Calculated properties

[PBEsol on r2SCAN geometries] V2N (space group P-31m), dissolved Ti, rich limits set by the pure elements or spontaneous vacancies, ignoring other compounds (remark: not checked against measurements; this route is in doubt): equilibrium interstitial diffusion activation energy Q in the V-rich limit, measured from its lowest-energy site = 6.75 eV, equilibrium interstitial diffusion activation energy Q in the N-rich limit, measured from its lowest-energy site = 8.43 eV